First-principles data

* HfZr3S6 (C2/m), (010) surface, 16.0 Å film: DFT-HSE06 (remark: doubtful: it includes the strain energy of another functional's geometry) surface energy per unit area 0.66 J m-2
* ordered Cd0.8Hg0.2Se (11-20) surface (R3m), 4.3 Å film: MACE-MPA-0+D3(BJ) (machine-learned potential) surface energy per unit area 0.36 J m-2
* TaW2Mo intermetallic (F-43m), (110) slab, 9.0 Å film: HISS+SOC (remark: doubtful: it includes the strain energy of another functional's geometry) surface energy per unit area 3.69 J m-2
* W6Fe7 (R-3m), (10-11) surface, 8.0 Å film: PET-OMat-S (machine-learned potential) surface energy per unit area 3.27 J m-2
* RbK2SnSb3 (Cm), (010) surface, 6.5 Å film: DFT-r2SCAN (remark: doubtful: it includes the strain energy of another functional's geometry) surface energy per unit area 0.30 J m-2
* tantalum gallium boride Ta4GaB (P4/mcc), (101) slab, 9.6 Å film: DFT-PBEsol surface energy per unit area 3.13 J m-2
* manganese rhodium phosphide MnRhP (Pnma), (001) slab, 3.5 Å film: PET-OMat-S (machine-learned potential) surface energy per unit area 1.49 J m-2
* Mg7Sn intermetallic (I4/mmm), (100) slab, 4.5 Å film: DFT-HSE06 (remark: doubtful: it includes the strain energy of another functional's geometry) surface energy per unit area 0.73 J m-2
* Fe3PtNi2 intermetallic (P4/mmm), (110) slab, 5.5 Å film: DFT-r2SCAN surface energy per unit area 2.32 J m-2
* NiCu5 intermetallic (P-3m1), (10-10) slab, 4.3 Å film: DFT (LDA) (remark: doubtful: it includes the strain energy of another functional's geometry) surface energy per unit area 2.62 J m-2
* yttrium gold oxide YAuO2 (R-3m), (11-20) slab, 12.4 Å film: DFT-HSE06 (remark: doubtful: it includes the strain energy of another functional's geometry) surface energy per unit area 0.96 J m-2
* Sc3AuIn2 intermetallic (P4/mmm), (110) slab, 9.4 Å film: DFT-r2SCAN surface energy per unit area 1.09 J m-2